Simulation summary

GGA-PBEsol run on GaMn₂Si (Immm) finished: lattice parameter along the a axis = 3.729 Å, cell parameter along the b axis = 3.737 Å, cell parameter along the c axis = 6.854 Å, crystallographic density D_x = 7.221 g cm⁻³, mean nearest-neighbour (NN) spacing = 2.532 Å, average distance from Ga to its 12 nearest neighbors = 2.569 Å
DFT-LDA run on Al₃N₂P (I4̄m2) (remark: without LO-TO splitting) finished: highest optical phonon frequency at Γ = 665 cm^-1
GGA-PBEsol run on Hg₄SSe₃ (R3̄m) finished: cell volume per atom = 22.1 Å3/atom
GGA-PBEsol run on PbZnSb₂ (I4̄2d) finished: cell volume per atom = 32.4 Å3/atom
GGA-PBEsol run on Rh₄Cr (I4/m), [100] axis strained by +1%, remaining dimensions unchanged finished: electronic DOS in a window of about ±0.2 eV centered on the Fermi energy = 1.132 states/eV per atom, degree of spin polarisation around E_F = 11.46 %, highest spin magnetic moment among all atomic sites = 1.642 μB, E_strained − E_unstrained = 1.769 meV/atom, σ_uniaxial (tensile > 0) = 4.338 GPa
SevenNet-0 (machine-learned potential) run on Pd₅CuAs (P4/mmm) finished: elastic modulus C44 = 53.03 GPa, Hill-averaged Poisson ratio = 0.376, isotropic aggregate V_P = 4.474 km/s, aggregate shear-wave velocity V_S = 1.995 km/s, Debye characteristic temperature from elastic data = 267.6 K
HSE06 hybrid DFT run on Pb₆SSe₅ (C2/m), (100) plane strained biaxially by -1% (remark: without LO-TO splitting) finished: highest optical phonon frequency at Γ = 169 cm^-1
HSE06 hybrid DFT run on Hf2NiAg (Fm-3m) finished: calculated bandgap = 0.00 eV